Computed values

CH3CO(a) → CH2CO(a) + H(a) on the Ru(0001) facet by harmonic transition-state theory on r²SCAN+rVV10//rev-vdW-DF2 (remark: the same calculation in rev-vdW-DF2 missed its lab check on barriers) => log10 of the forward rate constant in s⁻¹ (200 °C) 9.2, log10 of the forward rate constant in s⁻¹ (300 °C) 9.7, log10 of the forward rate constant in s⁻¹ (400 °C) 10.0, log10 of the backward rate constant in s⁻¹ (300 °C, per site at unit coverages) 6.9